{"compound": "Ga4Pb intermetallic", "space_group": "I4/m, tetragonal", "system": "in the unit cell of Al4Pb", "method": "HSE06", "remark": "without LO-TO splitting", "maximum zone-center phonon frequency (no LO-TO splitting) [cm^-1]": 140}
{"compound": "CoPtCu intermetallic", "space_group": "Imm2, orthorhombic", "method": "LDA", "enthalpy of formation [eV/atom]": 0.0}